Calculations on an O atom (bonded to 4 In; 3.12 Å from the defect) at an O vacancy holding one H (charge -1; as H on metal; the missing O was bonded to 2 In and 1 Ga; nearest metals In at 1.7 Å, In at 1.8 Å, In at 2.1 Å, In at 3.0 Å and In at 3.6 Å) in amorphous oxide with a metal composition of In:Ga:Zn = 4:1:1 with DFT-r2SCAN (remark: not checked against measurements; a learned potential made the glass; it may ionize in a larger cell; metals trap two of the electrons, and in HSE06 such forms are almost never as stable as charge +1; without the cell's charged background, about 0.2 eV higher per unit of positive charge; with the core hole its sign may differ) yield an initial-state contribution to the O 1s binding energy shift from the average over O atoms in the defect-free film of 0.37 eV and an initial-state oxygen 1s core-electron binding energy minus that of the same atom without the defect of -0.31 eV.